Calculated properties

crystal  space group  system  theory  result
Ag2Cl4Hg  Cmmm  -  r2SCAN+rVV10  enthalpy of formation -0.73 eV per atom
Cd2Sb2Sr  Pnma  -  r2SCAN+rVV10  bulk elastic modulus 41 GPa
O5Sn3Ti  P4mm  -  Meep, on r2SCAN with the gap of HSE06  248 nm extinction ratio as a wire-grid polarizer 25.9 dB; WGP transmittance at 248 nm 48 %
O3SbSc  R-3  temperature: 300  Boltzmann equation in r2SCAN+rVV10  average lattice thermal conductivity at 300 K from the Boltzmann transport equation with r2SCAN 15.14 W/mK; average frequency-normalised phonon broadening at 300 K from r2SCAN including dispersion interactions 1.4 %; Wigner coherence term as a fraction of the total lattice thermal conductivity at 300 K (r2SCAN, Boltzmann transport) 1.27 %